Calculated properties

Calculations on TiTa2Nb2 [No. 166] with PBEsol yield an ω_log (with SOC) of 14.4 meV, a λL (clean limit, with SOC) of 54 nm, a coherence length ξ of the defect-free superconductor with spin-orbit interaction of 15 nm, a superconducting gap variation over the Fermi surface with SOC of 19 % and a λ⟨ω²⟩ with SOC of 327 meV².
Calculations on Ca3Pt7B2 [No. 166] with PBEsol yield an ω_log (with SOC) of 16.0 meV and a λ⟨ω²⟩ with SOC of 110 meV².
With PBEsol, we obtain for Ba3Pd6In5 [No. 71] an ω_log (with SOC) of 7.9 meV, a λL (clean limit, with SOC) of 68 nm, a coherence length ξ of the defect-free superconductor with spin-orbit interaction of 961 nm and a λ⟨ω²⟩ with SOC of 49 meV².